Calculated properties

AgBS3 in Cc was studied in DFT-r2SCAN, where its magnetization M equals 0.0 μB/atom.
Within r2SCAN+rVV10, ScSi2O7H3 in #1 is found to have a magnetization M of 0.0 μB/atom.
Within DFT-PBE, AlMoNbTi in #216 is found to have a magnetization M of 0.0 μB/atom.
Within DFT-r2SCAN, Ta2SrRb2O7 in #139 is found to have a magnetization M of 0.0 μB/atom.
beta-GaS in #194 was studied in DFT-PBE, where its magnetization M equals 0.0 μB/atom.
ordered In0.25Al0.75As in #31 was studied in DFT-r2SCAN, where its magnetization M equals 0.0 μB/atom.
ordered Cs0.5Rb0.5F in #227 was studied in DFT-r2SCAN, where its magnetization M equals 0.0 μB/atom.
Within DFT-PBE, Hf5GaTe2 in I4/mcm is found to have a magnetization M of 0.0 μB/atom.
Within r2SCAN+rVV10, CoCsS2 in #71 is found to have a magnetization M of 0.0 μB/atom.
Within r2SCAN+rVV10, Ru2La2KCl2 in #38 is found to have a magnetization M of 0.0 μB/atom.
P2S8 in P1 was studied in DFT-r2SCAN, where its magnetization M equals 0.0 μB/atom.
Within r2SCAN+rVV10, Ru2Cs3Cl9 in #160 is found to have a magnetization M of 0.0 μB/atom.